| compound | system | method | remark | result |
|---|---|---|---|---|
| H-terminated Ge(001)-(2×1) except at the reaction site | reaction Cl* + H* → HCl(g) (recombinative desorption) at the two atoms of one dimer (Ge-Cl and Sn-H), surface cell area 2.56 nm² | HSE06-D3(BJ)//r2SCAN+rVV10 | r2SCAN+rVV10 missed its lab check on barriers | activation energy 1.62 eV; activation energy of the reverse reaction starting from the adsorbed products 0.23 eV; overall energy barrier including desorption (largest rise from any state to a later one) 1.71 eV |
| H-terminated AlN(0001)-(2×2) with N adatoms | reaction AlCl3(g) + H* → AlCl2* + HCl(g) (exchange with a surface group; the molecule's Cl atom bonds to the surface group's H atom, and the rest of the molecule stays on the surface) at a surface N adatom, surface cell area 1.00 nm² | RPBE//r2SCAN+rVV10 | not checked against measurements; no saddle was found | activation energy from the adsorbed state 1.42 eV |
| clean Ge(100)-p(2×2) with buckled dimers | etch step CF4(g) → CF3 (on 1 Ge) + F (on 1 Ge) (CF4 breaking its C-F bond), surface unit cell of 1.28 nm² | rev-vdW-DF2//r2SCAN+rVV10 | not checked against measurements | activation energy from the adsorbed state 1.41 eV; transition-state energy relative to the separated reactants 1.26 eV; reverse activation barrier, Ea,rev 2.49 eV; effective activation energy Ea,eff (largest uphill climb from any state to a later one) 1.41 eV |
| Si(100)-(2×1), with one OH and one H on each dimer, and every OH on the same side of the row | etch step (*Si)2(*SiH)Si(OH) + HCl(g) → (*Si)2(*SiH)SiCl + H2O(g) (HCl replacing OH), 1.18 nm² cell | RPBE//r2SCAN+rVV10 | r2SCAN+rVV10 missed its lab check on barriers | activation energy from the adsorbed state 0.71 eV; transition-state energy relative to the separated reactants 0.55 eV; Ea,rev (from the adsorbed products) 0.73 eV |
| amorphous Si3N4 with 4.3 NH2 and 4.3 NH per nm² | reaction N-H* + Si2Cl6 → N-SiCl3* + SiHCl3, 1.16 nm² cell | r2SCAN+rVV10 | this method missed its lab check on barriers; a higher saddle may lie on the way; includes a surface proton's move; its edge-sharing tetrahedra may be unusually reactive; one patch of a glass that a learned potential made; the slab has a lower form | activation barrier from the adsorbed state 0.90 eV |
| amorphous Al2O3 surface with 7.2 OH groups per nm² after chemisorption of Mo(C6H6)2 as Mo(C6H6)* with elimination of C6H6 | reaction Mo(C6H6)* + H2 → MoH(C6H6·H)*, 1.11 nm² surface unit cell | r2SCAN+rVV10 | not checked against measurements; a lower path may exist; one patch of a glass that a learned potential made; the precursor's own reaction is doubtful; the slab has a lower form | activation barrier from the adsorbed state 1.07 eV; transition-state energy relative to the separated reactants 0.67 eV |
| clean C54-TiSi2(001) | reaction C4H10O3P* → C4H10O2P* + O* at a full inhibitor layer of butylphosphonic acid (bound by BuPO3H2 → PC4H10O3* + H*; 3.8 per nm²), 1.57 nm² surface unit cell | optB88-vdW//r2SCAN+rVV10 | r2SCAN+rVV10 missed its lab check on layers' densities and losses; a higher saddle may lie on the way; the slab has a lower form | activation barrier 1.61 eV |
| bare Si0.5Ge0.5(100), with buckled dimers (p(2×2)) | etch step CCl4(g) → CCl2 (near the surface, with no covalent bond to it) + Cl (on 1 Ge) + Cl (on 1 Si) (CCl4 breaking its C-Cl bond), 1.22 nm² supercell | r2SCAN+rVV10 | not checked against measurements; no saddle was found; one random arrangement of the alloy; the barrier from the intact adsorbed state is unknown | reaction barrier relative to the initial structure of the pathway 0.00 eV |
| silanol-terminated SiO2(101) in the α-cristobalite structure, αOH = 4.9 OH/nm² (single silanols only) | reaction O-Si(nPr)Cl2* + H2O + H2O → O-Si(nPr)Cl(OH)* + HCl + H2O (co-reactant's ligand exchange; following O-H* + Si(nPr)Cl3 → O-Si(nPr)Cl2* + HCl; the grafted Si is bonded to one O of the surface), surface cell area 1.63 nm² | rev-vdW-DF2//r2SCAN+rVV10 | r2SCAN+rVV10 missed its lab check on barriers; a higher saddle may lie on the way; a lower path may exist | activation energy from the adsorbed state 0.94 eV; transition-state energy relative to the separated reactants -0.19 eV; activation energy of the reverse reaction starting from the adsorbed products 0.80 eV; overall energy barrier including desorption (largest rise from any state to a later one) 0.94 eV |
| otherwise clean GaP(001) with the (2×4) mixed-dimer reconstruction | reaction H* + H* → H2(g) (recombinative desorption) at the two atoms of one dimer (Ga-H and P-H), surface cell area 2.36 nm² | HSE06-D3(BJ)//r2SCAN+rVV10 | r2SCAN+rVV10 missed its lab check on barriers; a higher saddle may lie on the way; the surface rearranged as it relaxed | activation energy 1.44 eV; activation energy of the reverse reaction starting from the adsorbed products 0.90 eV |
| bare TiN(100) | reaction C2H3O2* → CH3* + CO2 at a full inhibitor layer of acetic acid (bound by AcOH → C2H3O2* + ½ H2; 5.6 per nm²), 1.78 nm² cell | r2SCAN+rVV10 | this method missed its lab check on layers' densities and losses; a higher saddle may lie on the way | activation barrier 2.62 eV |
| bare molybdenum(110) | reaction Mo(PhEt)2 → C16H19Mo* + H* (by C-H scission; Mo(PhEt)2 = bis(ethylbenzene)molybdenum) at a full inhibitor layer of bis(dimethylamino)dimethylsilane (bound by SiMe2(NMe2)2 → SiC6H17N2* + ½ H2; 2.0 per nm²), 1.54 nm² surface unit cell | rev-vdW-DF2//r2SCAN+rVV10 | not checked against measurements; the inhibitors move aside, over an unknown barrier | activation barrier from the adsorbed state 1.53 eV |